ZnInGaO4 (R3m), La on Ga's site | HSE06 hybrid DFT | distance from the La atom to its nearest neighbour, O (charge +1): 2.21 Å | displacement of the La atom from the lattice site (charge +1): 0.15 Å | distance from the La atom to its nearest neighbour, O (charge 0): 2.21 Å | displacement of the La atom from the lattice site (charge 0): 0.10 Å
zincite (zinc oxide), lanthanum incorporated on the zinc sublattice | DD-RSH-CAM | distance from the La atom to its nearest neighbour, O (charge +1): 2.22 Å | displacement of the La atom from the lattice site (charge +1): 0.02 Å
trigonal lithium niobate, lanthanum incorporated on the niobium sublattice | HSE06 hybrid DFT | distance from the La atom to its nearest neighbour, O (charge +4): 2.24 Å | displacement of the La atom from the lattice site (charge +4): 0.38 Å | distance from the La atom to its nearest neighbour, O (charge +2): 2.24 Å | displacement of the La atom from the lattice site (charge +2): 0.20 Å | distance from the La atom to its nearest neighbour, O (charge -2): 2.24 Å | displacement of the La atom from the lattice site (charge -2): 0.15 Å